First-principles data

potassium sodium titanium telluride (K2Na2TiTe4) in C222, No. 21 by DFT-LDA (remark: doubtful) => average electron effective mass 1.52 m_e
Cu3 O4 P1 in P-3m1, No. 164 by DFT-LDA => average electron effective mass 0.81 m_e
C5 Si4 Ti1 in Imm2, No. 44 by GGA-PBEsol => average electron effective mass 0.38 m_e
I1 O2 Pb1 Sb1 in P2_1/m, No. 11 by DFT-LDA => average electron effective mass 0.66 m_e
CsBeBrCl2 in Cc by r2SCAN meta-GGA => average electron effective mass 0.42 m_e
LiSrSb in P4/nmm by GAM (remark: doubtful) => average electron effective mass 0.49 m_e
lutetium zinc indium oxide (LuZn3InO6) in R3m, No. 160 by r2SCAN+D3(BJ)-ATM => average electron effective mass 0.23 m_e
indium gallium aluminum nitride (InGa3Al2N6) in Pmm2, No. 25 by r2SCAN meta-GGA => average electron effective mass 0.21 m_e
Y2S2Te in P-3m1 by GGA-PBEsol => average electron effective mass 0.60 m_e
Ge1 N4 Si1 Zn2 in I-42m, No. 121 by GGA-PBEsol => average electron effective mass 0.25 m_e
Ba2CaPbTe4 in P2/m by MVS (remark: doubtful) => average electron effective mass 0.41 m_e
barium zinc fluoride (Ba2ZnF6) in P-3m1, No. 164 by mBEEF => average electron effective mass 0.55 m_e